{"formula": "interface between Ni (111) and TaN-ended TaN (11−21) (ε-TaN structure)", "xc": "r2SCAN+rVV10", "ideal work of separation (W_sep) [J/m^2]": 3.38, "Wad (capped at 2γ_metal) [J/m^2]": 3.38, "contact angle θ [°]": 68.3, "interface distance d_int [Å]": 1.93}
{"formula": "Cu (100) covered by Rh (100)", "xc": "r2SCAN+rVV10", "separation work [J/m^2]": 3.95, "closest atomic contact across the interface [Å]": 2.38, "contact potential difference [eV]": 0.621}
{"formula": "Pt (100) covered by RuO2 (110)", "xc": "r2SCAN+rVV10", "separation work [J/m^2]": 2.08, "closest atomic contact across the interface [Å]": 1.92, "contact potential difference [eV]": -0.345}
{"formula": "NiCl2 (0001) covered by CaF2 (111)", "xc": "r2SCAN+rVV10", "separation work [J/m^2]": 0.204, "closest atomic contact across the interface [Å]": 3.08, "interfacial dipole energy [eV]": 0.154}
{"formula": "CsS (101) covered by LiCl (100), coincidence cell 2", "xc": "r2SCAN+rVV10", "separation work [J/m^2]": 0.146, "closest atomic contact across the interface [Å]": 3.50, "interfacial dipole energy [eV]": 0.650}
{"formula": "BaPdS2 (110) covered by NaCl (110)", "xc": "r2SCAN+rVV10", "separation work [J/m^2]": 0.325, "closest atomic contact across the interface [Å]": 2.93, "interfacial dipole energy [eV]": 0.229}
{"formula": "CdO (100) covered by Ti2O (10-10)", "xc": "r2SCAN+rVV10", "remark": "this method failed a lab check: work of separation", "separation work [J/m^2]": 4.85}
{"formula": "P4/nmm ZrSiS(001) on Fm-3m CaS(100)", "xc": "r2SCAN+rVV10", "remark": "this method failed a lab check: work of separation", "separation work [J/m^2]": 0.341}